Calculated properties

1. the first transition state in the aqueous cleavage of the Si-O bond of Si(OH)2F-OSi(OH)3 (a cluster model of SiO2) by HCl, 3 further explicit waters, etchant at 1 mol/L, its parts already together, associative path; at this point: Si-Cl forms and H transfer: ωB97M-V/SMD//B3LYP-D4 Si-O Wiberg bond order (bond to the leaving group) 0.46, intrinsic atomic orbital charge on the central Si 1.83 e, intrinsic atomic orbital charge on the leaving O -0.90 e, Si-Cl Wiberg bond order (forming bond) 0.57